Simulation summary

Calculations on the reaction [C6H17N2Si]* + HfCl4 → Cl* + [C6H17N2Si]HfCl3* at a full inhibitor layer of bis(dimethylamino)dimethylsilane (bound by SiMe2(NMe2)2 → SiC6H17N2* + ½ H2; 0.7 per nm²) on bare Co(0001) (1.47 nm² cell) with r²SCAN+rVV10 (remark: not checked against measurements; from a constrained structure, not a true saddle) yield a transition-state energy (relative to the separated reactants) of -0.59 eV and an activation barrier (from the adsorbed state) of 1.80 eV.
With ωB97M-V//r²SCAN+rVV10, we obtain for the reaction [C4H9O3P]H* + HfI4 → [C4H9O3P]HfI3* + HI at a full inhibitor layer of butylphosphonic acid (bound by BuPO3H2 + OH* → PC4H10O3* + H2O; 3.3 per nm²), less one molecule per cell, on a-HfO2 with a surface OH coverage of 6.7 per nm² (1.19 nm² surface unit cell) (remark: not checked against measurements; one patch of a glass that a learned potential made) a transition-state energy (relative to the separated reactants) of -0.89 eV, an activation barrier (from the adsorbed state) of 0.98 eV, a reaction energy (from the separated reactants to the adsorbed products) of -2.22 eV and a reaction energy (from the separated reactants to the separated products) of -1.62 eV.